crystal & space group & case & functional & result \\
\hline
Si-I & - & point defect P_Si, x_P = 1.85% & PBEsol & a-axis length 5.426 Å; average nearest-neighbor distance at the 4-coordinate dopant site 2.345 Å; relative change in mean atomic volume -0.491 % \\
Mg2SiO4 & I41/amd & - & PBEsol & a-axis length 5.711 Å; lattice parameter c 8.076 Å \\